Task: estimate the DFT (r2SCAN) result for the point defect Ru_Ir in iridium silicide (IrSi) (space group Pnma, #62).
Answer: QTAIM atomic charge q(Ru) -0.57 e, atomic magnetic moment of ruthenium 0 μB, Ω_rel -0.9 Å^3, closest Ru-Si contact 2.42 Å and closest Ru-Ir contact 2.84 Å

Q: What does r2SCAN on r2SCAN+rVV10 geometries give for a surface Ru atom (bonded to 9 Ru, and to N of the adsorbate; 1.2 Å below the adsorbate-free surface's top heavy atom) beside intact adsorbed MeNH2 on Ru(0001), with a quarter layer of O in hcp hollows (2×2) (coverage 0.99 per nm²)?
A: The ground-state partial charge on Ru from Bader analysis is 0.14 e and the Bader charge of Ru with the core hole (hole charge included) is -0.16 e.